DFT results

Task: estimate the optPBE-vdW result for Ba$_2$SrNBi [P4/mmm, no. 123] (remark: without LO-TO splitting).
Answer: highest optical phonon frequency at Γ 134 1/cm

Task: estimate the MS-PBEl result for Ru$_2$NiAl$_3$ [P4/mmm, no. 123] (in the Ru$_2$RhAl$_3$ lattice).
Answer: DOS within ~0.2 eV of E$_F$ 0.523 states/eV per atom

Task: estimate the PBEsol+DMFT result for Zr2Nb2CO3 [Cmmm].
Answer: calculated VBM–CBM gap 0.00 eV

Q: What does SCAN give for TiNbRu3Ag [Amm2] (remark: doubtful: it includes the strain energy of another functional's geometry)?
A: The formation energy per atom is -0.24 eV atom⁻¹.